Simulation summary

formula; symmetry; functional; electronic density of states at the Fermi level N(E_F) [per eV per atom]
As6 Mn1 Ru1; C2/m, #12; r²SCAN; 0.071
Ti1 W1; Pmmn, #59; r²SCAN; 1.01
In2 La3 Mg3 Pt1; P-62m, #189; r²SCAN; 0.97
Mg1 Rh1 Zn2; I4/mmm, #139; r²SCAN; 0.35
Sn4 Ti7; R-3m, #166; r²SCAN; 0.54
Ga2 Ge2 La1; I4/mmm, #139; r²SCAN; 0.38
TiAl3-type NbGa3; -; r²SCAN; 0.15
In2 Pt8 Sb1; P4/mmm, #123; r²SCAN; 0.48